Calculated properties

| crystal | symmetry | case | functional | remark | result |
|---|---|---|---|---|---|
| clean α-Al₂O₃(0001) | - | Pt atom (bonded to 8 C) of intact adsorbed Pt(MeCp)Me3, surface coverage 0.73 nm⁻² | r2SCAN ΔSCF on r2SCAN+rVV10 geometries | its lab check passed, but had no case like this; its calibration, in a metal, may not carry over; less sure for a transition metal in a compound | Pt 4f7/2 XPS binding energy referred to the vacuum level of the surface before adsorption and calibrated to a single measured peak 79.15 eV |
| h-BN | P6₃/mmc | bromine dopant on a nitrogen site, at the chemical-potential limit giving the lowest formation energy, Δμ(Br) = -1.08 eV, Δμ(N) = -2.81 eV (elemental references) | r2SCAN+rVV10 with HSE06 band edges | not converged with the cell's size; an unsure finite-size correction; not checked against measurements | energy of formation for net charge +2 with the electron chemical potential at the VBM 2.85 eV |
| amorphous InGaZnO4 | - | O atom (bonded to 3 Ga; 2.57 Å from the defect) at an O vacancy holding two H (charge 0; as two H on metals; the missing O was bonded to 1 In, 1 Ga and 1 Zn; nearest metals Ga at 1.8 Å, Zn at 2.2 Å, In at 2.3 Å, Zn at 2.8 Å and Ga at 3.6 Å) | DFT (r2SCAN) | not checked against measurements; a learned potential made the glass; includes a lasting rearrangement of the glass; with the core hole its sign may differ | ΔE_B(O 1s, initial state) with respect to the pristine-film O average 0.46 eV; O 1s BE shift (initial state only, same atom, defective minus pristine) -0.28 eV |
| TiSi(210) surface reaction SiH₃* → SiH₂* + H* (Si-terminated slab, cell edges b < c < a) | - | - | harmonic transition-state theory on RPBE//rev-vdW-DF2 | - | lg(k_fwd/s⁻¹) at 200 °C 11.0; lg(k_fwd/s⁻¹) at 300 °C 11.4; lg(k_fwd/s⁻¹) at 400 °C 11.7; log10(k_rev/s⁻¹) at 300 °C, per site at unit coverages 12.2 |
| an isolated pair of neutral I and Cs atoms | - | lowest electronic state found, spin-unrestricted | scalar-relativistic r2SCAN | - | ⟨S^2⟩ at 1.4 Å separation 2.01; ⟨S^2⟩ at 1.5 Å separation 2.00; ⟨S^2⟩ at 1.6 Å separation 2.00; ⟨S^2⟩ at 1.8 Å separation 2.00; ⟨S^2⟩ at 2 Å separation 0.00; ⟨S^2⟩ at 2.2 Å separation 0.00 |
| Sb_Ni in δ-Ni₂Si(100) (Ni-terminated, 0.7 Å below the surface) | - | b < a < c setting, Sb relaxes off-site | BEEF-vdW on rescaled rev-vdW-DF2 geometries | the same calculation in rev-vdW-DF2 missed its lab check on pure metals; reference state: a host atom moved far off its site; reference state: metastable, as a structure with a displaced host atom lies lower | seg. energy (ref. like site at depth 3.8 Å, negative favors this site) -3.13 eV |
| gaseous [BCl2(NEtMe)]2 | - | - | PBE0-D3(BJ) | - | dipole moment 1.35 D; HOMO energy level -8.08 eV; calculated HOMO-LUMO energy gap 7.79 eV; E_ZPVE 638.3 kJ/mol; standard molar entropy at 298 K 524 J/(mol K); harmonic vibrational frequency of the most intense IR band 851 cm-1 |
| AlPt | P2₁3 | unsupported 0.69-nm-thick nanosheet with (110) faces, made, 12 atomic layers thick, Al outermost and Al/Pt second on each side, 0.65 Å apart before relaxation, current in the [11̄0] direction at 300 K | RPBE on rescaled r2SCAN geometries | not checked against measurements | ballistic electrical conductance per unit width with a rigid -0.2 eV shift of the Fermi level 5.07 G₀/nm; ballistic electrical conductance per unit width with a rigid -0.1 eV shift of the Fermi level 4.45 G₀/nm; ballistic electrical conductance per unit width with a rigid +0.1 eV shift of the Fermi level 4.84 G₀/nm; ballistic electrical conductance per unit width with a rigid +0.2 eV shift of the Fermi level 4.49 G₀/nm |
| H transfer from adsorbed CH₃CH(CH₂)O to the Si/Ti-terminated C54-TiSi₂(131) surface (unit cell with a < b < c) to give CH₃CH(CH)O* and H* | - | - | RPBE//rev-vdW-DF2 | not checked against measurements | Δ_rE for separately adsorbed species 0.51 eV |
| α-quartz SiO2 | P3221 | N on O's site next to S on O's site, charge 0, C1 symmetry | PBEsol at r2SCAN's lattice | - | mean N–Si distance (defect N to 2 Si neighbours) 1.679 Å |
| amorphous HfO₂ with 6.7 OH/nm² | - | reaction O-H* + HfCp2Me2 → O-Hf(C5H5)2Me* + CH4 (HfCp2Me2 = bis(cyclopentadienyl)dimethylhafnium) at a full inhibitor layer of bis(dimethylamino)dimethylsilane (bound by SiMe2(NMe2)2 + H* → SiC4H12N* + C2H7N; 1.7 per nm²), less one molecule per cell,, cell footprint 1.19 nm², gas pressure set to 10 Pa | transition-state theory on optB88-vdW//r2SCAN+rVV10 | not checked against measurements; one patch of a glass that a learned potential made; with estimated vibrations | Arrhenius E_a of the reaction from the adsorbed state at 250 °C 1.02 eV; log10 of the forward rate constant from the adsorbed state (s⁻¹) at 250 °C 1.0; log10 of the backward rate constant (s⁻¹) at 250 °C -12.3; Arrhenius activation energy for desorption of the gaseous product at 250 °C 0.20 eV; 250 °C desorption rate constant of the gaseous product, as log10(k/s⁻¹) 11.1; log10 of the reactive sticking probability at 250 °C -4.8 |
| gas-phase reaction Hf(MeCp)2(CH3)2 + cyclo[OSiH2OSiH2] → Hf(OSiH2OSiH2CH3)(MeCp)2(CH3) | - | second reactant: a molecular model of a siloxane ring of two Si; surface modeled: silica | PW6B95-D3(BJ)//ωB97X-D3(BJ) | not checked against measurements | heat of reaction ΔH at 298 K -222.2 kJ/mol |
| (Ga2Al)≡N• dangling bond near the Si₃N₄/polar Al₀.₂₅Ga₀.₇₅N interfaces | - | 0.9 Å into the Al0.25Ga0.75N from interface 2, the N face, (000-1), of Al0.25Ga0.75N against Si3N4, total charge 0, reaction: N• + H2 → N-H + H | r2SCAN+rVV10 + transition-state theory with a kT/h prefactor | one path at one site in one model; the released atom ends up bonded, not free; not checked against measurements | log10 of the zero-point-energy-corrected forward reaction frequency in Hz (s⁻¹) at 125 °C 10.7; log10 of the zero-point-energy-corrected forward reaction frequency in Hz (s⁻¹) at 400 °C 11.9; log10 of the reverse-reaction rate per second with zero-point vibrational energy correction, 125 °C 5.0; log10 of the reverse-reaction rate per second with zero-point vibrational energy correction, 400 °C 8.5 |
| decomposition of surface-bound RuO₂ to surface-bound RuO and O on Ru(0001) with 3.9 coadsorbed CO per nm² | - | slab area 1.02 × 10⁻¹⁴ cm² per cell | rev-vdW-DF2 | this method missed its lab check on clean surfaces' barriers; any barrier to entering the layer is left out | transition-state energy relative to the gas-phase reactant -4.31 eV |
| wurtzite ZnO | P63mc | N on O's site next to a vacancy of O, in its lowest form at each charge | hybrid DFT (HSE06) | not checked against measurements | change in defect formation energy at -1.5% volumetric strain under hydrostatic deformation, charge state +2, Fermi level at the VBM 205 meV; change in defect formation energy at +1.5% volumetric strain under hydrostatic deformation, charge state +2, Fermi level at the VBM -207 meV; change in defect formation energy at -2% biaxial strain in the (001) plane for charge state +2, with the Fermi level at the VBM 293 meV; change in defect formation energy at +2% biaxial strain in the (001) plane for charge state +2, with the Fermi level at the VBM -378 meV; formation enthalpy change of the defect in charge state +2 with uniaxial loading along [100] to -1% strain, preferred orientation, Fermi energy at the valence-band edge 48 meV; formation enthalpy change of the defect in charge state +2 with uniaxial loading along [100] to +1% strain, preferred orientation, Fermi energy at the valence-band edge -34 meV |
| the reaction CH2C(O)CHC(CH2)O* → CH2C(O)CHC(CH)O* + H* on Co(0001) | - | - | harmonic transition-state theory on r2SCAN+rVV10//rev-vdW-DF2 | the same calculation in rev-vdW-DF2 missed its lab check on barriers | lg(k_fwd/s⁻¹) at 200 °C 4.2; lg(k_fwd/s⁻¹) at 300 °C 5.8; lg(k_fwd/s⁻¹) at 400 °C 7.0 |
| InP | F-43m | in biaxial tension in (110), equal strains in the plane, free along its normal | DFT (r2SCAN) | on a k-mesh that may miss the band edges | calculated E_g (ε_biaxial = 0%) 1.02 eV; calculated E_g (ε_biaxial = 0.8%) 0.90 eV; calculated E_g (ε_biaxial = 2%) 0.71 eV; calculated E_g (ε_biaxial = 4%) 0.38 eV; calculated E_g (ε_biaxial = 6%) 0.00 eV; calculated E_g (ε_biaxial = 8%) 0.00 eV |
| neutral aqueous hydrolysis of Ga(OH)₂(H₂O)–PH₂ (a cluster mimicking GaP) at the Ga–P bond | - | no further explicit waters, etchant at 1 mol/L, hydrolysis | ωB97M-V/C-PCM//B3LYP-D4 | this method missed its lab check; the metal has fewer neighbors than in many solids, so may react far more easily than its film; the metal may hold too few waters; ωB97M-V's barriers on metals are below measured ones | Gibbs free energy of activation ΔG‡ at 25 °C for the greatest climb from the reactants or any previously reached minimum 85.2 kJ/mol; log10(k_Eyring/s⁻¹) per bond at 25 °C in pure water -2.1 |
| an O vacancy in amorphous Ga-Zn oxide (Ga:Zn = 1:2) | - | 156-atom sample no. 5 | DD-PBE0 + transition-state theory with r2SCAN prefactors | a learned potential made the glass; not checked against measurements | E_a(D) of the defect (q = +2, 100–400 °C) 1.66 eV; log₁₀(D₀ / cm² s⁻¹) for charge state +2, 100–400 °C 0.5 |
| gaseous InH(NEt2) | - | name: (diethylamido)hydridoindium | ωB97X-D3(BJ) | - | zero point energy (ZPE) 3.918 eV |
| Pt2ZrIn | Fm-3m | r2SCAN structure | r2SCAN + SOC | the lattice has imaginary phonons at 295 K in one or more functionals | resistivity–mean free path product, constant-λ approximation 10.3 ×10⁻¹⁶ Ω m² |
| the reaction MoCl4(g) + 2 H2(g) → Mo(s) + 4 HCl(g) | - | - | RPBE//rev-vdW-DF2 | this method missed its lab check, putting depositions too far uphill | electronic reaction energy ΔE_r 0.69 eV; free energy of reaction, ΔG_r, at 200 °C and a partial pressure of 1 bar for each gas 0.12 eV; free energy of reaction, ΔG_r, at 300 °C and a partial pressure of 1 bar for each gas 0.00 eV; free energy of reaction, ΔG_r, at 400 °C and a partial pressure of 1 bar for each gas -0.13 eV |
| [CoCl₂(H₂O)₄] species in an aqueous medium | - | octahedral structure, 2S + 1 = 4 | B3LYP-D4/C-PCM with no outer waters | - | harmonic wavenumber of the highest-frequency mode 3827 cm-1 |
| few-layer WS₂ (N = 3) with an AbA-BcB-CaC stacking pattern | - | site letters run upward, cations lowercase and anions uppercase, doped between two symmetric gate electrodes, Fermi statistics at 300 K, nuclei fixed | rev-vdW-DF2 | not checked against measurements | carrier density in layer 1 from the bottom normalized to the total of 1×10¹³ electrons/cm² 0.40; carrier density in layer 2 from the bottom normalized to the total of 1×10¹³ electrons/cm² 0.42; carrier density in layer 3 from the bottom normalized to the total of 1×10¹³ electrons/cm² 0.18; carrier density in layer 1 from the bottom normalized to the total of 3×10¹³ electrons/cm² 0.39; carrier density in layer 2 from the bottom normalized to the total of 3×10¹³ electrons/cm² 0.38; carrier density in layer 3 from the bottom normalized to the total of 3×10¹³ electrons/cm² 0.23 |